Simulation summary

With r2SCAN+rVV10 with HSE06 band edges, we obtain for interstitial S in 2H-SnS2 in P-3m1 (in the growth that favours it most) a defect formation energy at mid-gap of 1.38 eV. Calculations on V(Pt) in cubic lithium hexahydridoplatinate(IV) in Fm-3m (at the chemical potentials of the host's decomposition phases) with r2SCAN with HSE06 band edges yield a defect formation energy at mid-gap of -0.46 eV. Calculations on N on S's site in Ag2BeSnS4 in I-4 (in the growth that favours it most) with r2SCAN with HSE06 band edges yield a defect formation energy at mid-gap of 2.96 eV. With r2SCAN with HSE06 band edges, we obtain for Zn(In) in orthorhombic InMg₂N₄Sb in Pmn2₁ (at the chemical potentials of the host's decomposition phases) a defect formation energy at mid-gap of 1.50 eV.